compound; symmetry; method; result; observed
TiOF2; P4mm; HSE06 hybrid DFT; calculated minimum vertical gap between the valence and conduction bands 4.95 eV; -
Hg3ZrS2Cl6; P21/c; HSE06+D3; "calculated minimum vertical gap between the valence and conduction bands 4.10 eV; calculated energy gap including spin-orbit interaction 3.93 eV; volumetric mass density 5.24 g/cm³; formation energy with respect to competing phases -30 meV per atom"; Hg3ZrS2Cl6 (monoclinic): density 5.13 g/cm³ (X-ray density)
TiTl2O3; Pnma; HSE06 hybrid DFT; "calculated minimum vertical gap between the valence and conduction bands 2.69 eV; calculated energy gap including spin-orbit interaction 2.47 eV"; -
Zn4TeS3; I-42m; HSE06 hybrid DFT; calculated minimum vertical gap between the valence and conduction bands 2.70 eV; -